crystal  space group  theory  density [g/cm³]  energy above competing phases [meV/atom]  cohesive energy [eV/atom]  states at Fermi level [per eV per atom]
Sr2IrIn2As3  P-6m2  r2SCAN  6.45  98  3.80  0.35